Formula, Space group, System, Method, Electronic density of states near the Fermi level (within about 0.4 eV) [states/eV per atom], Spin polarisation of the electronic states near the Fermi level [%], Highest spin magnetic moment among all atomic sites [μB]
Co3CuAu5In6, Cm, distant dopant pair, HSE06, 0.238, -20.55, 2.014
Fe2CoPt3Ni2, Pmmm, -, PBEsol, 0.811, -38.16, 3.031